porous OSG (SiCOH) network of composition Si27C18O45H54 with three Si atoms for every two methyl groups, one Cl2 molecule, at one cell's bottleneck, centred 2.9 Å from the nearest atom of the undisturbed glass, closest contact Cl to H 3.04 Å | r2SCAN on r2SCAN+rVV10 geometries (remark: not checked against measurements; the glass is a bond-switching model; for the intact gas, which may also react with the glass; what the saddle joins is unconfirmed; one of the path's saddles is unconfirmed, so the barrier may be too low; the top is approximate, as no saddle converged) | activation energy for permeation, from the gas phase to the top of the easiest path through the glass: -0.08 eV | bottleneck energy of the easiest diffusion path through the glass, relative to the most stable site: 0.11 eV
amorphous phase of SiO2, one triplet O2 molecule, at one cell's bottleneck, in a ring of 9 Si and 9 O atoms, centred 2.25 Å from the nearest atom of the undisturbed glass, closest contact O to O 2.56 Å | rev-vdW-DF2 on r2SCAN+rVV10 geometries (remark: not checked against measurements; a learned potential made the glass; the search can miss sites where the gas takes an electron or reacts) | activation energy for permeation, from the gas phase to the top of the easiest path through the glass: 0.76 eV | bottleneck energy of the easiest diffusion path through the glass, relative to the most stable site: 1.04 eV
amorphous SiN:H containing 20 at.% hydrogen (modeled as Si44N62H26), one H2O molecule | r2SCAN+rVV10 (remark: not checked against measurements; the glass is a bond-switching model; for the intact gas, which may also react with the glass; may be too low, as a cell with no path isn't counted; in some cells the gas reacts beyond the saddle) | median percolation barrier for permeation through 4 glass cells, each measured from the free gas: 1.28 eV | ZPVE-corrected permeation energy barrier (top of the easiest percolation path through the glass, free gas taken as zero, median over 4 cells): 1.38 eV | overall diffusion barrier along the optimal minimum-energy path (MEP) through the glass, referenced to the lowest-energy site (4-cell median): 2.03 eV | migration energy E_m including zero-point energy (highest point of the easiest path across the glass, relative to the most stable site, 4-cell median): 2.03 eV
hydrogen-free a-SiOC containing 9 at.% carbon (Si42C10O64 cell), one triplet O2 molecule | PBE0-D3(BJ) on r2SCAN+rVV10 geometries (remark: not checked against measurements; the glass is a bond-switching model; the search can miss sites where the gas takes an electron or reacts; in some cells the barrier is only a lower bound for its path) | median percolation barrier for permeation through 5 glass cells, each measured from the free gas: 0.43 eV | overall diffusion barrier along the optimal minimum-energy path (MEP) through the glass, referenced to the lowest-energy site (5-cell median): 0.67 eV
B/P co-doped amorphous silica (3 B and 2 P per 14 Si, Si28B6P4O75 supercell), one Cl2 molecule, at one cell's bottleneck, in a ring of 11 Si, 2 B, 1 P and 14 O atoms, centred 1.82 Å from the nearest atom of the undisturbed glass, closest contact Cl to O 2.68 Å | PBE0-D3(BJ) on r2SCAN+rVV10 geometries (remark: not checked against measurements; the glass is a bond-switching model) | activation energy for permeation, from the gas phase to the top of the easiest path through the glass: 1.15 eV | bottleneck energy of the easiest diffusion path through the glass, relative to the most stable site: 1.56 eV
SiO2 glass with six Si atoms per OH group (represented by Si36O75H6), one CO2 molecule, at one cell's bottleneck, in a ring of 9 Si and 9 O atoms, centred 1.22 Å from the nearest atom of the undisturbed glass, closest contact C to O 2.44 Å | rev-vdW-DF2 on r2SCAN+rVV10 geometries (remark: not checked against measurements; the glass is a bond-switching model; a lower path may be missing) | activation energy for permeation, from the gas phase to the top of the easiest path through the glass: 1.33 eV | bottleneck energy of the easiest diffusion path through the glass, relative to the most stable site: 1.71 eV
amorphous Si36F8O68 representing fluorosilicate glass (SiOF) with 7 at.% F, one NH3 molecule, at one cell's bottleneck, in a ring of 8 Si and 8 O atoms, centred 1.71 Å from the nearest atom of the undisturbed glass, closest contact H to O 2.15 Å | r2SCAN+rVV10 (remark: not checked against measurements; the glass is a bond-switching model; a lower path may be missing) | activation energy for permeation, from the gas phase to the top of the easiest path through the glass: 0.45 eV | bottleneck energy of the easiest diffusion path through the glass, relative to the most stable site: 1.06 eV | ΔZPE (permeation barrier): 0.11 eV
hydrogen-containing amorphous carbon (36 at.% H, cell formula C96H54), one triplet O2 molecule, at one cell's bottleneck, centred 1.8 Å from the nearest atom of the undisturbed glass, closest contact O to H 1.86 Å | PBE0-D3(BJ) on r2SCAN+rVV10 geometries (remark: not checked against measurements; the glass is a bond-switching model; the search can miss sites where the gas takes an electron or reacts; another electronic state may be lower; a lower path may be missing) | activation energy for permeation, from the gas phase to the top of the easiest path through the glass: 1.00 eV | bottleneck energy of the easiest diffusion path through the glass, relative to the most stable site: 1.18 eV
phosphosilicate glass with one P to eight Si (modelled as Si32P4O74), one HCl molecule, at one cell's bottleneck, in a ring of 8 Si and 8 O atoms, centred 1.66 Å from the nearest atom of the undisturbed glass, closest contact H to O 1.91 Å | PBE0-D3(BJ) on r2SCAN+rVV10 geometries (remark: not checked against measurements; the glass is a bond-switching model; for the intact gas, which may also react with the glass) | activation energy for permeation, from the gas phase to the top of the easiest path through the glass: 1.46 eV | bottleneck energy of the easiest diffusion path through the glass, relative to the most stable site: 1.87 eV
amorphous carbon-doped silicon oxide (SiCOH) with a methyl/Si molar ratio of unity (represented by Si22C22O33H66), one Ar atom, at one cell's bottleneck, centred 1.81 Å from the nearest atom of the undisturbed glass, closest contact Ar to H 2.67 Å | r2SCAN+rVV10 (remark: not checked against measurements; the glass is a bond-switching model; the top is approximate, as no saddle converged) | activation energy for permeation, from the gas phase to the top of the easiest path through the glass: 0.21 eV | bottleneck energy of the easiest diffusion path through the glass, relative to the most stable site: 0.42 eV | ΔZPE (permeation barrier): 0.01 eV
amorphous hydrogenated silicon carbide (a-SiC:H) containing 42 at.% hydrogen (Si40C44H60 model), one triplet O2 molecule, at one cell's bottleneck, centred 1.66 Å from the nearest atom of the undisturbed glass, closest contact O to H 1.99 Å | r2SCAN on r2SCAN+rVV10 geometries (remark: not checked against measurements; the glass is a bond-switching model; the search can miss sites where the gas takes an electron or reacts) | activation energy for permeation, from the gas phase to the top of the easiest path through the glass: 1.05 eV | bottleneck energy of the easiest diffusion path through the glass, relative to the most stable site: 0.94 eV
amorphous phase of AlN, one He atom, at one cell's bottleneck, in a ring of 5 Al and 5 N atoms, centred 1.12 Å from the nearest atom of the undisturbed glass, closest contact He to N 2.02 Å | PBE0-D3(BJ) on r2SCAN+rVV10 geometries (remark: not checked against measurements; a learned potential made the glass; bonds of the glass change) | activation energy for permeation, from the gas phase to the top of the easiest path through the glass: 2.53 eV | bottleneck energy of the easiest diffusion path through the glass, relative to the most stable site: 2.20 eV
amorphous hydrogenated silicon carbonitride (a-SiCN:H) containing 21 at.% hydrogen (Si46N32C26H28 model), one Ar atom, at one cell's bottleneck, in a ring of 11 Si, 5 C and 6 N atoms, centred 1.69 Å from the nearest atom of the undisturbed glass, closest contact Ar to H 2.24 Å | r2SCAN on r2SCAN+rVV10 geometries (remark: not checked against measurements; the glass is a bond-switching model) | activation energy for permeation, from the gas phase to the top of the easiest path through the glass: 1.06 eV | bottleneck energy of the easiest diffusion path through the glass, relative to the most stable site: 1.00 eV
amorphous hydrogenated silicon carbonitride (a-SiCN:H) containing 39 at.% hydrogen (Si36N22C28H54 model), one Ar atom, at one cell's bottleneck, centred 2.02 Å from the nearest atom of the undisturbed glass, closest contact Ar to H 2.22 Å | r2SCAN on r2SCAN+rVV10 geometries (remark: not checked against measurements; the glass is a bond-switching model) | activation energy for permeation, from the gas phase to the top of the easiest path through the glass: 0.82 eV | bottleneck energy of the easiest diffusion path through the glass, relative to the most stable site: 0.71 eV
amorphous Ga2O3, one H2O molecule | r2SCAN on r2SCAN+rVV10 geometries (remark: not checked against measurements; a learned potential made the glass; for the intact gas, which may also react with the glass; may be too low, as a cell with no path isn't counted; in some cells the gas reacts beyond the saddle, or one of the path's saddles is unconfirmed, so the barrier may be too low) | barrier to permeation (highest point of the easiest path through the glass, relative to the free gas, median from one cell): 2.39 eV
Si30C10O55H30 supercell representing OSG (SiCOH) with 1 terminal methyl per 3 Si, one HCl molecule, at one cell's bottleneck, in a ring of 13 Si and 13 O atoms, centred 1.07 Å from the nearest atom of the undisturbed glass, closest contact H to O 1.76 Å | r2SCAN+rVV10 (remark: not checked against measurements; the glass is a bond-switching model; one of the path's saddles is unconfirmed, so the barrier may be too low; the top is approximate, as no saddle converged) | activation energy for permeation, from the gas phase to the top of the easiest path through the glass: 0.25 eV | bottleneck energy of the easiest diffusion path through the glass, relative to the most stable site: 0.69 eV | ΔZPE (permeation barrier): 0.06 eV
a-Si:H (10% H, H12Si108 cell), one H2O molecule, at one cell's bottleneck, in a ring of 8 Si atoms, centred 1.77 Å from the nearest atom of the undisturbed glass, closest contact O to Si 1.91 Å | r2SCAN on r2SCAN+rVV10 geometries (remark: not checked against measurements; a learned potential made the glass; bonds of the glass change; for the intact gas, which may also react with the glass; a lower path may be missing) | activation energy for permeation, from the gas phase to the top of the easiest path through the glass: 2.83 eV | bottleneck energy of the easiest diffusion path through the glass, relative to the most stable site: 3.25 eV
amorphous phase of Nb2O5, one He atom, at one cell's bottleneck, in a ring of 6 Nb and 6 O atoms, centred 1.99 Å from the nearest atom of the undisturbed glass, closest contact He to O 2.20 Å | r2SCAN+rVV10 (remark: not checked against measurements; a learned potential made the glass) | activation energy for permeation, from the gas phase to the top of the easiest path through the glass: 0.57 eV | bottleneck energy of the easiest diffusion path through the glass, relative to the most stable site: 0.57 eV | ΔZPE (permeation barrier): 0.06 eV
amorphous phase of Al3O3N, one Ar atom, at one cell's bottleneck, in a ring of 7 Al, 2 N and 5 O atoms, centred 0.81 Å from the nearest atom of the undisturbed glass, closest contact Ar to Al 2.39 Å | r2SCAN on r2SCAN+rVV10 geometries (remark: not checked against measurements; a learned potential made the glass; bonds of the glass change; a lower path may be missing) | activation energy for permeation, from the gas phase to the top of the easiest path through the glass: 5.88 eV | bottleneck energy of the easiest diffusion path through the glass, relative to the most stable site: 4.62 eV
amorphous phase of Si2N2O, one H2O molecule, at one cell's bottleneck, in a ring of 7 Si, 5 N and 2 O atoms, centred 1.79 Å from the nearest atom of the undisturbed glass, closest contact H to O 1.42 Å | PBE0-D3(BJ) on r2SCAN+rVV10 geometries (remark: not checked against measurements; a learned potential made the glass; for the intact gas, which may also react with the glass) | activation energy for permeation, from the gas phase to the top of the easiest path through the glass: 2.65 eV | bottleneck energy of the easiest diffusion path through the glass, relative to the most stable site: 3.23 eV
amorphous SiBCN with 8 at.% H (Si28B24N54C8H10 model), one H2 molecule, at one cell's bottleneck, in a ring of 4 Si, 3 B and 7 N atoms, centred 1.89 Å from the nearest atom of the undisturbed glass, closest contact H to N 1.93 Å | r2SCAN on r2SCAN+rVV10 geometries (remark: not checked against measurements; the glass is a bond-switching model; for the intact gas, which may also react with the glass) | activation energy for permeation, from the gas phase to the top of the easiest path through the glass: 1.33 eV | bottleneck energy of the easiest diffusion path through the glass, relative to the most stable site: 1.39 eV
amorphous phase of HfO2, one Kr atom, at one cell's bottleneck, centred 1.18 Å from the nearest atom of the undisturbed glass, closest contact Kr to O 2.43 Å | PBE0-D3(BJ) on r2SCAN+rVV10 geometries (remark: not checked against measurements; a learned potential made the glass; bonds of the glass change; the gas only turns or shifts at the saddle; the barrier is only a lower bound for its path; a lower path may be missing) | activation energy for permeation, from the gas phase to the top of the easiest path through the glass: 7.18 eV | bottleneck energy of the easiest diffusion path through the glass, relative to the most stable site: 4.93 eV
amorphous phase of Ta2O5, one H2 molecule, at one cell's bottleneck, in a ring of 5 Ta and 5 O atoms, centred 1.48 Å from the nearest atom of the undisturbed glass, closest contact H to O 2.12 Å | r2SCAN+rVV10 (remark: not checked against measurements; a learned potential made the glass) | activation energy for permeation, from the gas phase to the top of the easiest path through the glass: 1.02 eV | bottleneck energy of the easiest diffusion path through the glass, relative to the most stable site: 1.11 eV | ΔZPE (permeation barrier): 0.14 eV
amorphous sp² network of BN, one He atom, at one cell's bottleneck, in a ring of 9 B and 9 N atoms, centred 2.19 Å from the nearest atom of the undisturbed glass, closest contact He to N 2.30 Å | r2SCAN on r2SCAN+rVV10 geometries (remark: not checked against measurements; the glass is a bond-switching model) | activation energy for permeation, from the gas phase to the top of the easiest path through the glass: 0.39 eV | bottleneck energy of the easiest diffusion path through the glass, relative to the most stable site: 0.37 eV